When the neutral point defect Pd_Pt in MgZrPtPd in No. 216 (supercell of 32 atoms) is calculated with OFR2, the density of electronic states g(E) within roughly 0.4 eV on either side of the Fermi level is 0.602 states/eV per atom.
We ran HSE06 on the point defect Co_In in NaCl-type indium arsenide (1 of 27 replaced) (remark: doubtful) and found that its density of electronic states g(E) within roughly 0.4 eV on either side of the Fermi level is 0.393 states/eV per atom.
We ran WC on the neutral point defect Ru_La in La₂RuPd in No. 225 (supercell of 32 atoms) and found that its density of electronic states g(E) within roughly 0.4 eV on either side of the Fermi level is 0.709 states/eV per atom.
We ran N12-SX on Cr3Si-type Ta₃Pt (remark: doubtful: the average over energy may be far from the value at the Fermi level itself, and can even change the other way) and found that its density of electronic states g(E) within roughly 0.4 eV on either side of the Fermi level is 0.740 states/eV per atom.
We ran r²SCAN on WPd₁₂ in No. 204 and found that its density of electronic states g(E) within roughly 0.4 eV on either side of the Fermi level is 1.073 states/eV per atom.
We ran HSE06 on the neutral point defect V_Nb in TiNbCSn in No. 164 (supercell of 32 atoms) and found that its density of electronic states g(E) within roughly 0.4 eV on either side of the Fermi level is 0.368 states/eV per atom.
We ran LDA on Ca₂CoIn₈ in No. 123 and found that its density of electronic states g(E) within roughly 0.4 eV on either side of the Fermi level is 0.492 states/eV per atom.
When the neutral point defect Si_C (site 1 of 6) in Ta₂NbSi₃C₆ in No. 156 (supercell of 36 atoms) is calculated with r²SCAN, the density of electronic states g(E) within roughly 0.4 eV on either side of the Fermi level is 0.204 states/eV per atom.
We ran r²SCAN on Pt substituting for Rh (site 3 of 3) in Ru5Rh3Co4 in P3m1 (11.1% Pt) and found that its density of electronic states g(E) within roughly 0.4 eV on either side of the Fermi level is 0.982 states/eV per atom, its spin polarization around the Fermi energy is -15.49 %, its total spin moment ms of the cell is 23.01 Bohr magnetons and its largest local spin magnetic moment μ_spin is 2.059 Bohr magnetons.
When HgSnBi₂ in No. 225 is calculated with r²SCAN+SOC, the density of electronic states g(E) within roughly 0.4 eV on either side of the Fermi level is 0.627 states/eV per atom.
When Sc6InAl5 in C2/m is calculated with r²SCAN, the density of electronic states g(E) within roughly 0.4 eV on either side of the Fermi level is 0.494 states/eV per atom.
We ran r²SCAN on the neutral point defect Si_Ge (site 4 of 4) in ordered Sn₀.₂₅Si₀.₂₅Ge₀.₅ in No. 156 (supercell of 32 atoms) and found that its density of electronic states g(E) within roughly 0.4 eV on either side of the Fermi level is 0.158 states/eV per atom.
We ran LDA on the point defect Bi_Ga in h-gallium telluride (1 of 16 replaced) and found that its density of electronic states g(E) within roughly 0.4 eV on either side of the Fermi level is 0.069 states/eV per atom.
When CaMgLa4Zn6 in I4/mmm is calculated with LDA, the density of electronic states g(E) within roughly 0.4 eV on either side of the Fermi level is 0.781 states/eV per atom and the energy of mixing ΔE_mix (reference states: CaLa₂Zn₃ and MgLa₂Zn₃, both in space group P4/mmm) is -3.260 meV per atom.
We ran LDA on Ti₂MoAl₂ in No. 2 and found that its density of electronic states g(E) within roughly 0.4 eV on either side of the Fermi level is 0.742 states/eV per atom.
When Y2Co2Ga in P4/mbm is calculated with PBEsol (remark: doubtful: it relaxed to a cell whose proportions differ from the given one's by over 8%), the density of electronic states g(E) within roughly 0.4 eV on either side of the Fermi level is 0.933 states/eV per atom, the spin polarization around the Fermi energy is -11.32 % and the largest local spin magnetic moment μ_spin is 0.382 Bohr magnetons.
When Li substituting for Ag in Ba3Ag2 in R-3 (1 in 12) is calculated with r²SCAN, the density of electronic states g(E) within roughly 0.4 eV on either side of the Fermi level is 1.010 states/eV per atom.
When the neutral point defect Auᵢ in Sr₂AuSb in No. 123 (supercell of 32 atoms) is calculated with SOGGA, the density of electronic states g(E) within roughly 0.4 eV on either side of the Fermi level is 0.332 states/eV per atom.
We ran HSE06 on the neutral point defect P_In (4-fold site) in In₂Al₂N₃P in No. 156 (supercell of 32 atoms) and found that its density of electronic states g(E) within roughly 0.4 eV on either side of the Fermi level is 0.040 states/eV per atom.
When SnPb3 in I-42d is calculated with PBEsol+SOC, the density of electronic states g(E) within roughly 0.4 eV on either side of the Fermi level is 0.554 states/eV per atom.
We ran LDA on the neutral point defect P_S in Y₈As₃PS₃ in No. 166 (supercell of 30 atoms) and found that its density of electronic states g(E) within roughly 0.4 eV on either side of the Fermi level is 0.370 states/eV per atom.
When the neutral point defect V_Al (next to 10 Al and 2 Ni) in NiAl₇ in No. 225 (supercell of 64 atoms) is calculated with PBEsol (remark: doubtful), the density of electronic states g(E) within roughly 0.4 eV on either side of the Fermi level is 0.465 states/eV per atom.
When the point defect Hf_Ta in Mg₃TaPd₄ in No. 123 (1 of 4 replaced) is calculated with PBEsol, the density of electronic states g(E) within roughly 0.4 eV on either side of the Fermi level is 0.424 states/eV per atom.
When the point defect Sn_V in CV₂ in No. 164 (1 of 18 replaced) is calculated with vdW-DF-cx, the density of electronic states g(E) within roughly 0.4 eV on either side of the Fermi level is 0.581 states/eV per atom.